When C2/m Nb2Se(100) on Cmcm ZrGe2(021) is calculated with r2SCAN+rVV10, the work of separation is 1.52 J/m², the shortest distance across is 2.42 Å and the contact potential is -0.710 eV.
We ran r2SCAN+rVV10 on the Hf-terminated orthorhombic perovskite-type SrHfO$_{3}$(010)/Mg(0001) interface (remark: this method failed a lab check: a work of adhesion's change between two substrates) and found that its work of separation is 0.840 J/m², its work of adhesion (at most twice the metal's surface energy) is 0.836 J/m² and its contact angle is 74.9 degrees.
When Fm-3m Ag(100) on Fm-3m KCl(100) is calculated with r2SCAN+rVV10 (remark: this method failed a lab check: work of separation), the work of separation is 0.362 J/m².
We ran r2SCAN+rVV10 on cubic LiBr(110) on half-Heusler ThNiSn(110) and found that its work of separation is 0.654 J/m², its shortest distance across is 2.55 Å and its interface dipole is -0.571 eV.
When an Ag2BaSnSe4(001)/B6O(01-12) junction is calculated with r2SCAN+rVV10, the work of separation is 1.76 J/m², the shortest distance across is 2.10 Å and the interface dipole is -0.323 eV.
When Pmc21 AlGaN2(100) [wurtzite (11-20)] on Pnma BeAl2O4(101) is calculated with r2SCAN+rVV10, the work of separation is 1.73 J/m², the shortest distance across is 1.61 Å and the interface dipole is 1.04 eV.
We ran r2SCAN+rVV10 on cubic TaN(100) on cubic Xe(100) (remark: this method failed a lab check: work of separation) and found that its work of separation is 0.289 J/m².
When bcc Na(110) on MoSi2-type TaNi$_{2}$(112), lattice match 4 is calculated with r2SCAN+rVV10, the work of separation is 1.68 J/m², the shortest distance across is 2.74 Å and the contact potential is -1.53 eV.
When R-3m NaInSe2(10-14) on Fd-3m Ge(100) is calculated with r2SCAN+rVV10, the work of separation is 0.776 J/m², the shortest distance across is 2.59 Å and the interface dipole is -0.880 eV.
We ran r2SCAN+rVV10 on cubic ScSb(100) on cubic Y$_{3}$Al$_{5}$O$_{12}$(100) (remark: this method failed a lab check: work of separation) and found that its work of separation is 1.13 J/m².
We ran r2SCAN+rVV10 on rock-salt LiH(100) on cubic BaSnO$_{3}$(100) and found that its work of separation is 1.75 J/m², its shortest distance across is 1.95 Å and its interface dipole is -0.583 eV.
When hexagonal Ti(10$\bar{1}$0) on monoclinic CaGa$_{4}$O$_{7}$(100) is calculated with r2SCAN+rVV10 (remark: this method failed a lab check: work of separation), the work of separation is 5.11 J/m².
When orthorhombic ScSi(010) on cubic RbHgF$_{3}$(110) is calculated with r2SCAN+rVV10 (remark: this method failed a lab check: work of separation), the work of separation is 3.07 J/m².
We ran r2SCAN+rVV10 on trigonal HfTe$_{2}$(0001) on fcc Au(111) and found that its work of separation is 0.753 J/m², its shortest distance across is 2.79 Å and its contact potential is -0.404 eV.
When B2 YAg(100) on cubic TaN(100) is calculated with r2SCAN+rVV10, the work of separation is 2.88 J/m², the shortest distance across is 2.35 Å and the contact potential is 0.407 eV.
We ran r2SCAN+rVV10 on rutile CoF$_{2}$(100) on cubic MgAl$_{2}$O$_{4}$(110) and found that its work of separation is 1.66 J/m², its shortest distance across is 1.88 Å and its interface dipole is -0.708 eV.